First-principles data

missing N atom near the interface of an Al<sub>2</sub>O<sub>3</sub> film on GaN(0001), depth 3.5 Å in GaN, interface 2 = N-polar (000-1) GaN meeting Al<sub>2</sub>O<sub>3</sub>, 4 Ga nearest neighbours
functional: DFT-HSE06
remark: one site in one model; a metastable level; not converged with the cell's size; this method missed its lab check
(+3/+2) charge transition level above the VBM of GaN: 0.73 eV
E<sub>C</sub> − E<sub>t</sub> (+3/+2, GaN): 2.48 eV
(+3/+2) charge transition level above the a-Al<sub>2</sub>O<sub>3</sub> VBM: 2.20 eV
(+3/+2) charge transition level below the CBM of amorphous Al<sub>2</sub>O<sub>3</sub>: 3.23 eV

missing N atom near the interface of a SiO<sub>2</sub> film on GaN(1-100), in GaN, 6.2 Å from interface 2, bonded to 4 Ga atoms
functional: TASK
remark: one site in one model; the same calculation in HSE06 missed its lab check
(+1/0) charge transition level above the VBM of GaN: 2.59 eV
(0/-1) charge transition level above the VBM of GaN: 2.71 eV